Calculated properties

When the neutral C_i defect in IrRh intermetallic [R-3m, #166] (supercell of 32 atoms) is calculated with DFT-LDA, the density of states within about 0.4 eV of the Fermi level is 1.157 states/eV per atom.

When a neutral Y vacancy in YOs3B2 [P6/mmm] (36-atom cell) is calculated with r²SCAN, the density of states within about 0.4 eV of the Fermi level is 0.643 states/eV per atom.